AuCu₂Sn₄, (0001)-oriented film, ~9 Å thick, indexed on the ordered crystal's axes, outermost Sn replaced by Pb by DFT-PBEsol => DOS near EF (about ±0.2 eV) 0.468 states/eV per atom
Y2Rh2Zn (C2/c) by PET-OMat-S (machine-learned potential) => lowest optical phonon frequency at Γ (imaginary shown as negative) 77.56 cm-1
Ti5Si3 (P63/mcm), Ni substituting for Ti (15-fold site), 1 in 20 by DFT-HSE06 => DOS near EF (about ±0.4 eV) 0.455 states/eV per atom
RhNi2Zn3 (P4/mmm), Au substituting for Ni, 1 in 8 by AM05 (remark: doubtful: it includes the strain energy of another functional's geometry) => substitution energy E_sub 0.2 eV
MgMo3S4 (P-1), Se substituting for S (site 3 of 4), 1 in 16 by DFT (LDA) (remark: doubtful: it includes the strain energy of another functional's geometry) => substitution energy E_sub 0.6 eV
monoclinic O₃Y₂, substitutional Gd on the Y site (site 2 of 3), on 1 of 18 sublattice sites by HISS => calculated largest gap near EF 6.427 eV, calculated occupied-unoccupied gap 6.427 eV, net μ_spin per cell 7 μ_B, maximum spin magnetic moment on a single atom 6.916 μ_B [lab value: undoped O3Y2 (Ia-3): band gap 5.6 eV (approximate)]
AgAt (F-43m, #216), (110) face, thickness t = 11.7 Å by optB86b-vdW (remark: doubtful: the cells may differ in a second way, such as a distortion that only some of them made, so their differences needn't come from the stated change) => ionization energy 5.7 eV
ordered Cd₀.₅Zn₀.₅Se₀.₇₅Te₀.₂₅ (R3m, #160) by vdW-DF3-opt2 (remark: doubtful: the gap is so narrow that the bands may be inverted) => conduction-band effective mass 0.05 m_e
Pd4Cu3Sn2 (C2/m), neutral Sn vacancy, 36-atom cell, from the pure elements by DFT-PBEsol (remark: doubtful) => energy of formation 2.5 eV
Mo₂Se₆Ti (P3m1, #156), neutral Se vacancy (site 3 of 6), cell size N_atoms = 36 by GFN1-xTB (tight binding) (remark: doubtful: it relaxed to a cell whose proportions differ from the given one's by over 8%) => DOS near EF (about ±0.4 eV) 0.555 states/eV per atom
Co₃Ge₄NbNiW₃ (Pm, #6) by DFT-HSE06 => cell volume per atom 13 Å3/atom
α-O₂Pb (Pbcn, #60), substitutional Sc on the Pb site, on 1 of 8 sublattice sites by DFT-PBEsol => net μ_spin per cell 1.001 μ_B, maximum spin magnetic moment on a single atom 0.345 μ_B